NH2NH on the (111) surface of iridium precovered with 7.8 chlorine atoms per nm², cell cross-section 1.03 nm^2 | optB88-vdW//rev-vdW-DF2 (remark: the same calculation in rev-vdW-DF2 missed its lab check on clean surfaces; the search may have missed a lower arrangement of the layer) | reaction energy of formation from gaseous NH3 and gaseous H2 0.66 eV | change in E_ads with respect to the pristine surface (positive = less strongly bound) 0.25 eV